Computed values

Calculations on LiTa3O8 [C2/c] with HSE06 yield a net magnetic moment μ of 0.00 μB/atom.
Calculations on Fe₁₅GaGe₄ [P4/mmm] with r²SCAN yield a net magnetic moment μ of 1.91 μB/atom.
Calculations on Y₅Si₂B₈ [P4/mbm] with r²SCAN yield a net magnetic moment μ of 0.00 μB/atom.
With r2SCAN+rVV10, we obtain for Cs15NaTa8I48 [Cm] a net magnetic moment μ of 0.11 μB/atom.
Calculations on Mg₂ZnAs₂ [Ibca] with r2SCAN+rVV10 yield a net magnetic moment μ of 0.00 μB/atom.
With r²SCAN, we obtain for Co6GeB2 [Immm] a net magnetic moment μ of 0.81 μB/atom.
With r2SCAN+rVV10, we obtain for dinitrogen tetroxide (N₂O₄) [Im3̄] a net magnetic moment μ of 0.00 μB/atom.
Calculations on La₃CO₂ [Immm] with r²SCAN yield a net magnetic moment μ of 0.00 μB/atom.